| crystal | symmetry | system | functional | remark | calculated Eg^dir [eV] |
|---|---|---|---|---|---|
| orthorhombic Ca2Ga2O5 | Ima2 | under biaxial strain of +1% in the (001) plane | HSEsol | - | 3.661 |
| orthorhombic C4H16Cl6N2Pt | Immm | -0.8% [100] uniaxial strain | B3LYP | - | 3.937 |
| orthorhombic CaCu2TiS4 | I222 | at 3 gigapascals | mTASK | doubtful: the gap is so narrow that the bands may be crossed or inverted | 0.098 |
| rhombohedral GeAs2Te4 | R-3m | - | r²SCAN+rVV10 | - | 0.316 |
| tetragonal Ca6SnSiO2 | P4/mmm | under biaxial strain of -2.4% in the (110) plane | SOGGA11 | - | 0.170 |
| MgHCl | P63/mmc | - | B3LYP | - | 4.718 |
| hafnon (HfSiO4) | - | +1.5% strain along the [110] axis, no transverse cell relaxation | r²SCAN | - | 6.261 |
| C14H14Cl2ZnN2O | P-1 | - | DD-PBE0 | - | 4.017 |